r2SCAN+rVV10 gives a free-standing (100) film of 3 cation layers cut from polar orthorhombic (Pca21) HfO2 (polar axis c, bare) (remark: not checked against measurements; it may have no barrier to the lower form; only metastable) a fraction of the bulk polar displacement present at the slab centre, along the bulk polar direction of 85 %, a magnitude of the in-plane cation–anion polar displacement at the film center of 0.245 Å and an absolute out-of-plane polar displacement of the cations with respect to the anions at mid-film of 0.000 Å. r2SCAN+rVV10 predicts that a (10-10) slab in vacuum with 6 cation layers cleaved from bulk wurtzite ZnO (space group P6_3mc) (2×1 cell, with 1 × (O replaced by 2 F) on each face per 34 Å² cell) (remark: not checked against measurements) has a fraction of the bulk polar displacement present at the slab centre, along the bulk polar direction of 100 %, a magnitude of the in-plane cation–anion polar displacement at the film center of 0.625 Å and an absolute out-of-plane polar displacement of the cations with respect to the anions at mid-film of 0.000 Å. r2SCAN+rVV10 predicts that an isolated slab with 6 metal-atom layers built from bulk ferroelectric Pca21 ZrO2 in the (010) orientation (polar axis [001], 2 added O (peroxo) per side per 27 Å² cell) (remark: not checked against measurements) has a fraction of the bulk polar displacement present at the slab centre, along the bulk polar direction of 100 %, a magnitude of the in-plane cation–anion polar displacement at the film center of 0.290 Å and an absolute out-of-plane polar displacement of the cations with respect to the anions at mid-film of 0.000 Å. r2SCAN+rVV10 gives a free-standing (101) film of 8 cation layers cut from polar orthorhombic (Pca21) Hf0.5Zr0.5O2 (polar axis c, Hf and Zr in alternate planes, with 2 × (F⁻ added on the positive face and O replaced by F on the negative face) per 37 Å² cell) (remark: not checked against measurements; it may have no barrier to the lower form; only metastable) a fraction of the bulk polar displacement present at the slab centre, along the bulk polar direction of 182 %, a magnitude of the in-plane cation–anion polar displacement at the film center of 0.365 Å and a cation off-centring towards the positive face, measured relative to the anions at the film centre of 0.381 Å.